r2SCAN+SOC run on IrCuZnGa [I-4m2], (100) surface, 5.7 Å film (remark: doubtful) finished: density of states within about 0.2 eV of the Fermi level = 0.370 states/eV per atom
DFT (PBEsol) run on La2AuZnSi2 [P-6m2], (11-20) surface, 4.3 Å film finished: density of states within about 0.2 eV of the Fermi level = 0.873 states/eV per atom
HISS+SOC run on La2NiAgZn [No. 11], (010) surface, 9.0 Å film finished: density of states within about 0.2 eV of the Fermi level = 0.579 states/eV per atom
optB86b-vdW run on MnGe2 [No. 140] finished: density of states within about 0.2 eV of the Fermi level = 0.591 states/eV per atom, spin polarisation near the Fermi level = -9.39 %, largest spin moment on one atom = 1.726 μB